Calculated properties

pristine Ru(0001), (cyclopentadienyl)tris(dimethylamido)hafnium adsorbed on a full inhibitor layer of ethanethiol (bound by EtSH → C2H5S* + ½ H2; 6.3 per nm²), A = 1.57 nm² per cell by optB88-vdW//r²SCAN+rVV10 (remark: not checked against measurements) → molecular adsorption energy (negative if bound) -0.80 eV
HfO2 on (001) germanium, O atom (bonded to 1 Ge at 1.76 Å and 3 Hf at 2.21 to 2.60 Å; 0.9 Å into the amorphous HfO2 from the interface) in a stack by r²SCAN ΔSCF on HSE06 geometries (remark: atoms' shifts narrowly missed their lab check; one small model of the interface) → core-level O 1s binding-energy shift (relative to the mean line inside the amorphous HfO2) 0.52 eV
gaseous ZrCl2(OiPr), name: dichloro(isopropoxo)zirconium by PBE0-D3(BJ)//ωB97X-D3(BJ) (remark: not checked against measurements) → vertical ionization energy 7.23 eV, adiabatic ionization energy 6.94 eV, vertical electron affinity 0.71 eV, adiabatic electron affinity 0.78 eV, anion vertical detachment energy 0.85 eV
rhodium metal (space group Fm-3m), Rh-site Co at the (111) ISF by DFT (r2SCAN) (remark: this method probably overstates the magnetism) → magnetic moment of Co (on the site nearest the fault plane) 2.22 μB, magnetic moment of Co (far from the fault) 2.14 μB
amorphous InZnO_x (In/Zn = 5/1), metal with a share of the trapped electrons at an O vacancy (charge 0) by DFT (r2SCAN) (remark: such values missed their lab check, which had only other elements; a learned potential made the glass; most sites may ionize in a larger cell; some sites aren't minima in HSE06; some sites include a lasting rearrangement of the glass) → size of the quadrupole coupling C_Q of ¹¹⁵In (mean over the 4 sites where it's bonded to 5 O) 234 MHz
dimolybdenum nitride (space group I4_1/amd), Ti_i defect by RPBE on r²SCAN geometries (remark: not checked against measurements; the host's order may not be its lowest; the perfect host can distort, which makes this less sure; the ideal crystal is unstable in this method; a lower, rearranged form of the interstitial may be missing) → solution energy (against bulk Ti) 4.32 eV
third intermediate in the aqueous cleavage of the Si-O bond of SiF3-OSi(OH)3 (a cluster model of SiO2) by water (helped by NH4⁺), 3 further explicit waters, etchant at 1 mol/L, associative path; at this point: adduct by ωB97M-V/SMD//B3LYP-D4 → Si-O Wiberg bond order (bond to the leaving group) 0.42, intrinsic atomic orbital charge on the central Si 2.04 e, intrinsic atomic orbital charge on the leaving O -0.88 e
amorphous HfO2 with 6.7 F atoms/nm², O atom (in C2H3O2; bonded to C, and to Hf of the surface; one of 2 alike) of reacted acetic acid (split into C2H3O2 (on Hf) and H (on O)), θ = 0.84 nm⁻² by PBEsol ΔSCF on r²SCAN+rVV10 geometries (remark: not checked against measurements; one small patch, and a learned potential made the glass; the surface is metastable, as it has a lower form; other products may be lower) → core-level O 1s binding-energy shift (relative to O bonded to C in gaseous AcOH) -0.37 eV
pair of neutral Be and Al atoms in vacuum, lowest-energy electronic solution found, vs. two non-interacting atoms by scalar-relativistic r²SCAN (remark: not checked against measurements) → interaction energy (1.2 Å apart) 11.59 eV, interaction energy (1.3 Å apart) 8.180 eV, interaction energy (1.4 Å apart) 5.541 eV, interaction energy (1.5 Å apart) 3.542 eV, interaction energy (1.6 Å apart) 2.084 eV, interaction energy (1.8 Å apart) 0.398 eV
breaking of the Si–O bond in the SiO2 model compound Si(OH)3-OSiH3 by HF combined with ethanoic acid under aqueous conditions, 3 more waters included explicitly, 1 mol dm⁻³ etchant with its components already associated, proceeds associatively, not by the lowest path found by PBE0-D3(BJ)/SMD//B3LYP-D4 (remark: this method missed its lab check) → Gibbs energy barrier at 25 °C (largest rise from the reactants or any minimum reached first) 47.1 kJ/mol
gas-phase dissociative ionization e⁻ + MoCp(CO)3 → Mo(CO)3 + Cp⁺ + 2 e⁻ by PBE0-D3(BJ)//ωB97X-D3(BJ) (remark: not checked against measurements) → thermochemical threshold energy at 0 K 12.07 eV
2-atom Al cluster on a single sheet of h-BN, lowest-energy 3D or upright configuration by r²SCAN+rVV10 → shortest Al-Al distance within the cluster 2.48 Å, shortest distance to a surface N atom 3.02 Å, net Bader charge on the cluster 0.03 e, net Hirshfeld spin moment on the cluster 1.9 μB, adhesion energy against the free cluster frozen in this shape (positive if bound) 0.25 eV
amorphous In-Ga-Zn oxide (In:Ga:Zn = 2:1:2), Zn atom (bonded to 4 O; 3.60 Å from the defect) at an O vacancy holding one H (charge +1; as H on metal; the missing O was bonded to 2 In and 2 Zn; nearest metals In at 2.1 Å, In at 2.3 Å, Zn at 2.5 Å, Zn at 3.1 Å and In at 3.7 Å) by DFT (r2SCAN) (remark: such values missed their lab check; a learned potential made the glass) → quadrupole coupling C_Q of ⁶⁷Zn 20.8 MHz, field-gradient asymmetry η 0.35
gas-phase dissociative ionization e⁻ + Hf(NMe2)2(OH) → Hf(NMe2)2 + OH⁺ + 2 e⁻ by PBE0-D3(BJ)//ωB97X-D3(BJ) (remark: not checked against measurements) → thermochemical threshold energy at 0 K 18.39 eV
substitutional nitrogen impurity (N_O) in low-density (5.53 g cm⁻³) amorphous InGaZnO4, charge +1, as N bonded to an O, with O bonded to In at 2.17 Å, In at 2.24 Å, and N bonded to Zn at 1.86 Å, Zn at 1.88 Å, In at 2.16 Å by DFT (r2SCAN) (remark: a learned potential made the glass) → O-N bond length 1.500 Å, highest harmonic wavenumber of the defect's atoms, with the host held 841 cm-1, Bader charge of that O -0.88 e, Bader charge of that N -0.85 e
gas-phase dissociation Ti(MeCp)Cl3 → Ti(MeCp)Cl2 + Cl by ωB97M-V//ωB97X-D3(BJ) (remark: not checked against measurements) → bond dissociation energy at 0 K 3.43 eV